1. HfIrSn (F-43m): LDA wavenumber of the lowest-lying optical phonon at the Brillouin zone centre (negative if imaginary) 145.4 1/cm
2. Au3P2 (P-4m2): PBEsol wavenumber of the lowest-lying optical phonon at the Brillouin zone centre (negative if imaginary) 17.16 1/cm
3. SrGe4Se5 (Immm): PET-MAD-S 1.6 (machine-learned potential) wavenumber of the lowest-lying optical phonon at the Brillouin zone centre (negative if imaginary) -109.6 1/cm
4. CaIn₂PbBr₆ (R3), +1.5% strain applied along the [0001] axis: PBEsol wavenumber of the lowest-lying optical phonon at the Brillouin zone centre (negative if imaginary) 33.67 1/cm, orientationally averaged electronic relative permittivity εr,∞ 4.453, static refractive index n(0) averaged over directions 2.110, optical birefringence (extraordinary minus ordinary) -0.038
5. elpasolite-type Cs₂NaAlF₆, (001) plane strained biaxially by -1%: PBEsol wavenumber of the lowest-lying optical phonon at the Brillouin zone centre (negative if imaginary) 81.42 1/cm
6. VB2 (R-3m), +0.8% uniaxial strain along [0001]: SevenNet-0 (machine-learned potential) wavenumber of the lowest-lying optical phonon at the Brillouin zone centre (negative if imaginary) 171.4 1/cm
7. KInRuH₆ (P312): MACE-MPA-0 (machine-learned potential) wavenumber of the lowest-lying optical phonon at the Brillouin zone centre (negative if imaginary) 57.13 1/cm
8. CaAg2GeS4 (I222), +1.5% uniaxial strain along [100], other dimensions held: HSE06 wavenumber of the lowest-lying optical phonon at the Brillouin zone centre (negative if imaginary) 36.18 1/cm
9. MoSi2-type Au₂Al, (001) plane strained biaxially by +1%: LDA wavenumber of the lowest-lying optical phonon at the Brillouin zone centre (negative if imaginary) 104.5 1/cm
10. Na₄BaP₂ (R3̄m): PBEsol wavenumber of the lowest-lying optical phonon at the Brillouin zone centre (negative if imaginary) 66.95 1/cm
11. Hf₂TiCN₂ (Imm2): PBEsol wavenumber of the lowest-lying optical phonon at the Brillouin zone centre (negative if imaginary) 145.8 1/cm, λ 0.523, electronic mean free path at room temperature 6.394 nm
12. Cd₂GeSiAs₄ (I4̄2m): PBEsol wavenumber of the lowest-lying optical phonon at the Brillouin zone centre (negative if imaginary) 42.99 1/cm
13. MgCd₄Se₅ (R3m), (0001) plane strained biaxially by +2.4%: r2SCAN wavenumber of the lowest-lying optical phonon at the Brillouin zone centre (negative if imaginary) 26.07 1/cm
14. Cd₃ZnSeTe₃ (R3m): r2SCAN wavenumber of the lowest-lying optical phonon at the Brillouin zone centre (negative if imaginary) 24.49 1/cm
15. HfCuSn (P6₃mc): PBEsol wavenumber of the lowest-lying optical phonon at the Brillouin zone centre (negative if imaginary) 91.80 1/cm
16. Zr₂TiRh (P4/mmm): PBEsol wavenumber of the lowest-lying optical phonon at the Brillouin zone centre (negative if imaginary) 109.2 1/cm
17. aluminum (P6/mmm): GAM wavenumber of the lowest-lying optical phonon at the Brillouin zone centre (negative if imaginary) -118.7 1/cm
18. Mg₃InN₃ (P4/mmm): r2SCAN wavenumber of the lowest-lying optical phonon at the Brillouin zone centre (negative if imaginary) 101.1 1/cm
19. K₂Ba₂BiSb (P4̄m2): HSE06 wavenumber of the lowest-lying optical phonon at the Brillouin zone centre (negative if imaginary) 29.48 1/cm
20. SrAlN (P4/nmm): HSE06 wavenumber of the lowest-lying optical phonon at the Brillouin zone centre (negative if imaginary) 96.90 1/cm
21. Zn₅Se₃Te₂ (Imm2): PBEsol wavenumber of the lowest-lying optical phonon at the Brillouin zone centre (negative if imaginary) 44.85 1/cm
22. Y₅SbBi₄ (Immm): SevenNet-l3i5 (machine-learned potential) wavenumber of the lowest-lying optical phonon at the Brillouin zone centre (negative if imaginary) 32.07 1/cm
23. gallium(III) oxide (Pnma), using the Sc₂O₃ cell parameters: r2SCAN wavenumber of the lowest-lying optical phonon at the Brillouin zone centre (negative if imaginary) -184.3 1/cm, static refractive index n(0) averaged over directions 2.083; vs experiment: unstrained Ga2O3 (β, C2/m): refractive index = 1.95 (at 800 nm, approximate, anisotropy very small)
24. Sr₂YSbO₆ (C2/m): MACE-MPA-0 (machine-learned potential) wavenumber of the lowest-lying optical phonon at the Brillouin zone centre (negative if imaginary) 68.53 1/cm
25. Sr₂Ca₂Mg₂AsP₃ (Cm), shear strain of +2.25% between the [001] and [010] directions: r2SCAN wavenumber of the lowest-lying optical phonon at the Brillouin zone centre (negative if imaginary) 83.99 1/cm
26. InAl₄P₂N₃ (R3m): PET-OMat-S (machine-learned potential) wavenumber of the lowest-lying optical phonon at the Brillouin zone centre (negative if imaginary) 59.78 1/cm
27. PtAg₃ (Pm3̄m), at p = 8 GPa: SevenNet-l3i5 (machine-learned potential) wavenumber of the lowest-lying optical phonon at the Brillouin zone centre (negative if imaginary) 123.3 1/cm
28. K₃In₂Br₅ (I4/mmm), shear strain of +2.25% between the [110] and [001] directions: PET-OMat-S (machine-learned potential) wavenumber of the lowest-lying optical phonon at the Brillouin zone centre (negative if imaginary) 17.52 1/cm
29. SrCaAg2Au2Si4 (C222), on the lattice of SrCaAg2Cu2Si4: r2SCAN wavenumber of the lowest-lying optical phonon at the Brillouin zone centre (negative if imaginary) 73.46 1/cm
30. In₂Ga₂Sb₃As (P3m1), (0001) plane strained biaxially by -1.5%: PBEsol wavenumber of the lowest-lying optical phonon at the Brillouin zone centre (negative if imaginary) 29.05 1/cm
31. Mg2Zn2SSe3 (P3m1), +2% uniaxial strain along [11-20]: r2SCAN wavenumber of the lowest-lying optical phonon at the Brillouin zone centre (negative if imaginary) 40.30 1/cm, orientationally averaged electronic relative permittivity εr,∞ 5.067, static refractive index n(0) averaged over directions 2.251
32. Ba2ZrSnO6 (Fm-3m): r2SCAN wavenumber of the lowest-lying optical phonon at the Brillouin zone centre (negative if imaginary) 78.82 1/cm